{"formula": "Ag2AlF5", "sg": "Immm", "xc": "HSE06", "calculated band gap [eV]": 3.51}
{"formula": "HgZnC4N4S4", "sg": "I-4, tetragonal", "xc": "HSE06", "calculated band gap [eV]": 3.64}
{"formula": "Cu2CdVS2Se2", "sg": "Fmm2, orthorhombic", "xc": "r²SCAN", "calculated band gap [eV]": 0.00}
{"formula": "AgCuHfSe3", "sg": "Cmcm, orthorhombic", "xc": "HSE06", "calculated band gap [eV]": 0.97}
{"formula": "LaSnSbO6", "sg": "P312, trigonal", "xc": "DD-r²SCANH", "calculated band gap [eV]": 6.36}
{"formula": "ordered In0.75Ga0.25Se", "sg": "Cmcm, orthorhombic", "xc": "mBEEF", "calculated band gap [eV]": 0.77}
{"formula": "PdSe2Br6", "sg": "P-1, triclinic", "case": "P = 4 GPa", "xc": "GW (G0W0 from r²SCAN)", "calculated band gap [eV]": 1.62}
{"formula": "LiVCoAl", "sg": "F-43m, cubic", "case": "(001)-plane biaxial strain: +1.2%", "xc": "HSE06", "calculated band gap [eV]": 0.87}
{"formula": "Sr2NiCuSb2", "sg": "P-6m2, hexagonal", "case": "(0001)-plane biaxial strain: -1.2%", "xc": "LDA", "calculated band gap [eV]": 0.00}
{"formula": "MnFe2Ni", "sg": "I4/mmm, tetragonal", "case": "(001)-plane biaxial strain: -1%", "xc": "PBEsol", "remark": "doubtful", "calculated band gap [eV]": 0.00}
{"formula": "CdSnZn2Te4", "sg": "I-4", "case": "+1.5% uniaxial strain along [001]", "xc": "r²SCANh", "calculated band gap [eV]": 1.03}
{"formula": "TaTiMo10", "sg": "P-1, triclinic", "xc": "HSE12s", "calculated band gap [eV]": 0.00}
{"formula": "antimonselite (Sb2Se3)", "xc": "B3PW91", "calculated band gap [eV]": 1.95, "experiment": "band gap = 1.2 eV (orthorhombic, 0 K, approximate)"}
{"formula": "h-W2N3", "xc": "LDA", "calculated band gap [eV]": 0.00}
{"formula": "K2CdThS4", "sg": "P2/m", "xc": "HSE06", "calculated band gap [eV]": 2.93}
{"formula": "AgSeO3", "sg": "P21/m, monoclinic", "xc": "HISS", "calculated band gap [eV]": 2.64}
{"formula": "CuAu-ordered Ga0.5Al0.5N", "case": "P = 2.5 GPa", "xc": "PBEsol", "calculated band gap [eV]": 2.86}
{"formula": "Sn2PbSi5", "sg": "Cm", "xc": "PBEsol", "calculated band gap [eV]": 0.00}
{"formula": "HgMg5S3Se3", "sg": "P3m1, trigonal", "xc": "HSE06", "calculated band gap [eV]": 2.24}
{"formula": "Y2IrRh", "sg": "Fm-3m, cubic", "xc": "HSEsol+SOC", "calculated band gap [eV]": 0.00}
{"formula": "HfWC", "sg": "P31m, trigonal", "xc": "HSE06", "calculated band gap [eV]": 0.00}
{"formula": "Ba4PO", "sg": "P2/m", "xc": "r²SCAN", "calculated band gap [eV]": 0.00}
{"formula": "TlScF6", "sg": "R-3, rhombohedral", "case": "ε_[0001] = +3.6%, uniaxial", "xc": "PBEsol", "calculated band gap [eV]": 4.08}
{"formula": "YZnNiPb2", "sg": "I-4m2, tetragonal", "xc": "HSE06", "calculated band gap [eV]": 0.00}